DFT results

Mo2S8TaTi [P-6m2, no. 187] by r2SCAN+rVV10 -> a 3.249 Å, lattice constant c 24.61 Å
AlIn2O6Sc [R3, no. 146] by DFT-r2SCAN -> a 5.283 Å, lattice constant c 14.09 Å